## CaSi₇N₁₀ (space group Pc, #7)
HSE results
formation energy from the elements: -1.18 eV atom⁻¹

## Ga3AlSb4 (space group P-43m)
r²SCAN+rVV10 results
formation energy from the elements: -0.21 eV atom⁻¹

## CH2ClF (space group P21)
rev-vdW-DF2 results
formation energy from the elements: -0.64 eV atom⁻¹

## Bi₂GeTe₄ (space group R3̄m, #166)
r²SCAN+D4 results
formation energy from the elements: -0.19 eV atom⁻¹
observed: formation enthalpy = -114 kJ/mol

## MnFe₄Si₃ (space group Amm2, #38)
r²SCAN results
formation energy from the elements: -0.27 eV atom⁻¹

## Zr₂NiP (space group P2₁/m, #11)
r²SCAN results
formation energy from the elements: -1.08 eV atom⁻¹

## ZnGa₂GeN₄ (space group I4̄2m, #121)
r²SCAN+rVV10 results
formation energy from the elements: -0.55 eV atom⁻¹

## La₂MgGeO₆ (space group R3̄, #148)
HSE results
formation energy from the elements: -2.95 eV atom⁻¹

## KBaP (space group F4̄3m, #216)
r²SCAN results
formation energy from the elements: -0.88 eV atom⁻¹

## HfV3O9 (space group Ama2)
HSE results
formation energy from the elements: -2.71 eV atom⁻¹

## Ca₂AsF (space group Pmmn, #59)
r²SCAN results
formation energy from the elements: -2.42 eV atom⁻¹

## Lu2Co3Ru (space group R-3m), no spin
r²SCAN results
formation energy from the elements: -0.13 eV atom⁻¹

## V₂MoRe (space group Fm3̄m, #225)
r²SCAN results
formation energy from the elements: -0.33 eV atom⁻¹

## NaFe₃O₅ (space group Pnnm, #58)
r²SCAN+U results
formation energy from the elements: -1.73 eV atom⁻¹

## Li₂Cr₄Si₄O₁₃ (space group P1̄, #2)
r²SCAN+U results
formation energy from the elements: -2.57 eV atom⁻¹

## La2RuC4 (space group Ibam)
r²SCAN results
formation energy from the elements: -0.30 eV atom⁻¹